First-principles data

## CuAuAl2Te4 in Pmn21
r2SCAN+rVV10 results
Vzz(Au): -8.13 ×10²¹ V/m²
asymmetry parameter of the electric field gradient at Au: 0.70

## V2PtSi2 in P4/mbm
r²SCAN results
Vzz(Si): 1.15 ×10²¹ V/m²
asymmetry parameter of the electric field gradient at Si: 0.70

## CuIrSrBa in R3m
r2SCAN+rVV10 results
Vzz(Ir): 16.8 ×10²¹ V/m²
asymmetry parameter of the electric field gradient at Ir: 0.00
absolute value of the nuclear quadrupole coupling constant of iridium: 331 MHz
highest zero-field quadrupole resonance frequency of the Ir nuclei: 166 MHz

## InZn2Au2 in I4/mmm
r²SCAN results
Vzz(Au): -27.5 ×10²¹ V/m²
asymmetry parameter of the electric field gradient at Au: 0.00
absolute value of the nuclear quadrupole coupling constant of gold: 363 MHz
highest zero-field quadrupole resonance frequency of the Au nuclei: 182 MHz